Calculated properties

An yttrium–tantalum defect pair (Y<sub>Hf</sub>–Ta<sub>Hf</sub>) in monoclinic hafnium(IV) oxide [No. 14] (charge +1, spin 1/2, about C1 symmetry, nucleus: O with 1 Ta at 1.90 Å, 1 Hf at 2.18 Å and 1 Y at 2.21 Å, 2.88 Å from the atom with the most spin) was studied in r2SCAN on HSE06 geometries (remark: in a test radical the isotropic part was over 25% off the all-electron value), where its isotropic ¹⁷O hyperfine constant A<sub>iso</sub> equals -4.99 MHz and its electron–nuclear dipolar coupling constant T for ¹⁷O (A∥ = A<sub>iso</sub> + 2T) equals -4.68 MHz.
Within hybrid DFT (HSE06), an yttrium–magnesium defect pair (Y<sub>Zr</sub>–Mg<sub>Zr</sub>) in monoclinic zirconium(IV) oxide [No. 14] (charge 0, spin 1/2, about C1 symmetry, nucleus: O with 3 Zr at 2.07 to 2.14 Å, 2.6 Å from the atom with the most spin) is found to have an isotropic ¹⁷O hyperfine constant A<sub>iso</sub> of -6.60 MHz, an electron–nuclear dipolar coupling constant T for ¹⁷O (A∥ = A<sub>iso</sub> + 2T) of -6.44 MHz, a nuclear quadrupole coupling constant of ¹⁷O of -0.93 MHz, a quadrupole asymmetry parameter of 0.59, a spin density integrated over the atom's Voronoi cell of 0.035 electrons and a spin-up minus spin-down s occupation in the atom's PAW sphere of 0.001 electrons.
A silicon–magnesium defect pair (Si<sub>Al</sub>–Mg<sub>Al</sub>) in theta-aluminum(III) oxide (charge -1, spin 1/2, on the Al site with 4 O at a mean 1.77 Å and the Al site with 6 O at a mean 1.93 Å, about C1 symmetry, nucleus: O with 1 Si at 1.77 Å and 3 Al at 1.96 to 2.03 Å, 1.77 Å from the atom with the most spin) was studied in hybrid DFT (HSE06) (remark: this charge is never the stable one), where its isotropic ¹⁷O hyperfine constant A<sub>iso</sub> equals -116 MHz, its electron–nuclear dipolar coupling constant T for ¹⁷O (A∥ = A<sub>iso</sub> + 2T) equals -9.91 MHz, its nuclear quadrupole coupling constant of ¹⁷O equals -2.71 MHz, its quadrupole asymmetry parameter equals 0.35, its spin density integrated over the atom's Voronoi cell equals 0.079 electrons and its spin-up minus spin-down s occupation in the atom's PAW sphere equals 0.012 electrons.